[RPBE] asymmetric Σ23 high-angle grain boundary of bcc Mo, (5 -14 3)/(-5 -13 6), 40.5°, hosting an C interstitial, site ranked 69 of 82 from the most stable by a learned potential, 0.66 solute atoms per nm² (remark: not checked against measurements): segregation energy E_seg, referenced to the lowest-energy site in bulk Mo (negative means segregation is favorable) = -0.16 eV